First-principles data

compound, system, functional, remark, ΔE vs. 0.75 rocksalt MgO + 0.25 wurtzite ZnO [meV per formula unit]
NaCl-type MgO–ZnO superlattice with (111) orientation, "3 and 1 cation planes in turn, stress-free", GGA-PBEsol, not checked against measurements, 53.4